DFT results

crystal, symmetry, case, method, remark, surface energy [J/m2]
BeGeAsP, Cc, (100) surface, r2SCAN+rVV10, may be polar, 1.36
MoCo3 intermetallic, "P-6m2, #187", (10-11) facet, DFT (r2SCAN), -, 2.19
Sr2PdAl2, C2/c, (111) surface, DFT (r2SCAN), -, 0.80
PdAu3, I4/mmm, (112) surface, r2SCAN+rVV10, -, 1.39
Y2AlTe (yttrium aluminum telluride), "Cmcm, #63", (010) facet, DFT (r2SCAN), -, 0.30
Sr3AlAs3 (strontium aluminum arsenide), "Cmce, #64", (100) facet, r2SCAN+rVV10, -, 0.59
Nb3P, Pm-3n, (221) surface, DFT (r2SCAN), -, 2.01
ZrFe3Ge2 (zirconium iron germanide), "P6_3/mmc, #194", (0001) facet, DFT (r2SCAN), -, 1.81
NaSc2S3 (sodium scandium sulfide), "P6_3/mmc, #194", (10-11) facet, DFT (r2SCAN), -, 0.77
Pr2NiTiO6, P21/c, (10-1) surface, r2SCAN+U, -, 1.46
TaV3, Fm-3m, (210) surface, DFT (r2SCAN), -, 2.57
Ca3Pd2Ga2, Pbcm, (210) surface, DFT-PBEsol, -, 0.93
Dy2Cr2Fe12Al3 intermetallic, "R-3m, #166", (01-15) facet, DFT (r2SCAN), -, 1.89
Cs3 I1 O5(001) slab, "P4/nmm, #129", -, DFT (r2SCAN), -, 0.32
La2H3O, Pn-3m, (111) surface, r2SCAN+rVV10, -, 0.68
AgFeCl5 (silver iron chloride), "C2/c, #15", (1-11) facet, r2SCAN+rVV10, -, 0.20
Ag2 Ge1 S2 Se2 Zn1(110) slab, "Pmn2_1, #31", -, DFT (r2SCAN), -, 0.22
F1 Na1 Ni1 O4 S1(100) slab, "C2/c, #15", -, r2SCAN+U, -, 0.36
MgAl2Si2, P-3m1, (20-21) surface, DFT (r2SCAN), -, 0.85
O24 Sb14 W1(001) slab, "P1, #1", -, DFT (r2SCAN), -, 0.12
Ba6Sr2Ni intermetallic, "Fm-3m, #225", (211) facet, DFT (r2SCAN), perhaps lowered by a distortion, 0.35
As1 Cu1 Ga2 Se2(001) slab, "I-4m2, #119", -, r2SCAN+rVV10, -, 0.49
NbS3-HP, P21/m, (20-3) surface, r2SCAN+rVV10, -, 0.31
Mn2 O8 Te3(111) slab, "C2/c, #15", -, r2SCAN+U, -, 0.40